Simulation summary

Al7BN8 (Cm), W on B's site, an ordered alloy
functional: DD-RSH-CAM
FWHM at 300 K of the luminescence from electron capture by a centre of charge +2: 0.69 eV

ordered In<sub>0.125</sub>Al<sub>0.875</sub>N (Cm), substitutional Re impurity at the Al site (Re<sub>Al</sub>), ordered alloy, Wyckoff position 4b, coordinated by 4 N at an average distance of 1.90 Å
functional: DD-RSH-CAM
full width at half maximum of the emission band at 300 K for hole capture at charge +1: 0.58 eV

MgZnO2 (Pmc21), Rh on Mg's site, an ordered alloy
functional: DD-RSH-CAM
FWHM at 300 K of the luminescence from electron capture by a centre of charge +1: 0.68 eV

cubic ZnS, substitutional Bi impurity at the Zn site (Bi<sub>Zn</sub>)
functional: HSE06 hybrid DFT
full width at half maximum of the emission band at 300 K for hole capture at charge 0: 0.45 eV

ordered Ga<sub>0.75</sub>Al<sub>0.25</sub>P (P-43m), substitutional Bi impurity at the Ga site (Bi<sub>Ga</sub>), chemically ordered alloy
functional: HSE06 hybrid DFT
FWHM at 300 K of the luminescence from electron capture by a centre of charge +1: 0.24 eV

YAl3N4 (Cm), Sr on Al's site, an ordered alloy, on the 2a site with 4 N neighbours at a mean 1.96 Å
functional: HSE06 hybrid DFT
remark: a lower state may be missing; not checked against measurements
FWHM at 300 K of the luminescence from electron capture by a centre of charge 0: 0.50 eV

rhombohedral BaTiO<sub>3</sub>, substitutional Sc impurity at the Ba site (Sc<sub>Ba</sub>)
functional: HSE06 hybrid DFT
remark: this method missed its lab check on levels
full width at half maximum of the emission band at 300 K for hole capture at charge 0: 0.68 eV

stibnite Sb<sub>2</sub>S<sub>3</sub> (Pnma), substitutional vanadium impurity at the Sb site, at the 4c position, 5 × S at ⟨d⟩ = 2.70 Å
functional: HSE06 hybrid DFT
remark: this method missed its lab check on levels
full width at half maximum of the emission band at 300 K for hole capture at charge -1: 0.36 eV

ordered AlSb<sub>0.5</sub>As<sub>0.5</sub> (P-4m2), substitutional Pd impurity at the Al site (Pd<sub>Al</sub>), chemically ordered alloy
functional: DD-RSH-CAM
full width at half maximum of the emission band at 300 K for hole capture at charge -1: 0.26 eV

3C-SiC, substitutional B impurity at the Si site (B<sub>Si</sub>)
functional: DD-RSH-CAM
remark: this method missed its lab check on levels
FWHM at 300 K of the luminescence from electron capture by a centre of charge 0: 0.62 eV

ordered In<sub>0.75</sub>Al<sub>0.25</sub>As (P-43m), substitutional Pt impurity at the Al site (Pt<sub>Al</sub>), chemically ordered alloy
functional: HSE06 hybrid DFT
remark: a lower state may be missing
FWHM at 300 K of the luminescence from electron capture by a centre of charge +1: 0.19 eV

ordered AlSb<sub>0.125</sub>As<sub>0.875</sub> (F-43m), substitutional Ru impurity at the Al site (Ru<sub>Al</sub>), ordered alloy, 16e site, 3 As + 1 Sb neighbours at a mean 2.49 Å
functional: DD-RSH-CAM
FWHM at 300 K of the luminescence from electron capture by a centre of charge +1: 0.26 eV

ferroelectric LiNbO3 (R3c), Rh on Li's site
functional: HSE06 hybrid DFT
FWHM at 300 K of the luminescence from electron capture by a centre of charge +3: 0.63 eV

ordered In<sub>0.25</sub>Al<sub>0.75</sub>P (P-43m), substitutional W impurity at the In site (W<sub>In</sub>), chemically ordered alloy
functional: DD-RSH-CAM
full width at half maximum of the emission band at 300 K for hole capture at charge 0: 0.26 eV

CaF<sub>2</sub> (Fm-3m), substitutional Se impurity at the F site (Se<sub>F</sub>)
functional: DD-RSH-CAM
remark: this method missed its lab check on levels
full width at half maximum of the emission band at 300 K for hole capture at charge -1: 0.71 eV

Zn4SeS3 (P-43m), Nb on Zn's site, an ordered alloy
functional: DD-RSH-CAM
FWHM at 300 K of the luminescence from electron capture by a centre of charge +2: 0.36 eV

2H-MoSe2 (P63/mmc), Rh on Mo's site
functional: HSE06 hybrid DFT
full width at half maximum of the emission band at 300 K for hole capture at charge -1: 0.17 eV

Y<sub>3</sub>Al<sub>5</sub>O<sub>12</sub> garnet, substitutional Cr impurity at the Al site (Cr<sub>Al</sub>), lattice site of multiplicity 16 and Wyckoff letter a, bonded to 6 O, bond lengths averaging 1.92 Å
functional: DD-RSH-CAM
remark: this method missed its lab check on levels
FWHM at 300 K of the luminescence from electron capture by a centre of charge +1: 0.77 eV

Si<sub>2</sub>CN<sub>4</sub> (Aea2), substitutional Sc impurity at the Si site (Sc<sub>Si</sub>)
functional: DD-RSH-CAM
remark: this method missed its lab check on levels
FWHM at 300 K of the luminescence from electron capture by a centre of charge 0: 0.61 eV

zincblende CdTe (F-43m), Pt interstitial (Pt<sub>i</sub>)
functional: DD-RSH-CAM
remark: a lower state may be missing; this method missed its lab check on levels
FWHM at 300 K of the luminescence from electron capture by a centre of charge +1: 0.25 eV

MgZn7Se8 (F-43m), interstitial Pt, an ordered alloy
functional: HSE06 hybrid DFT
remark: a lower state may be missing; this method missed its lab check on levels
FWHM at 300 K of the luminescence from electron capture by a centre of charge +1: 0.28 eV

ferroelectric LiTaO<sub>3</sub>, substitutional Pt impurity at the Ta site (Pt<sub>Ta</sub>)
functional: DD-RSH-CAM
remark: a charge may not be stable
FWHM at 300 K of the luminescence from electron capture by a centre of charge 0: 0.75 eV

tetragonal PbTiO3 (P4mm), Pd on Ti's site
functional: HSE06 hybrid DFT
FWHM at 300 K of the luminescence from electron capture by a centre of charge -1: 0.69 eV

cristobalite-like GeSe<sub>2</sub> (I-42d), substitutional Bi impurity at the Se site (Bi<sub>Se</sub>)
functional: DD-RSH-CAM
remark: this method missed its lab check on levels
full width at half maximum of the emission band at 300 K for hole capture at charge -1: 0.26 eV